Calculated properties

FeEr₃Ge₃ (Cmcm) by DFT (PBE) → atomic volume 20.4 Å³ per atom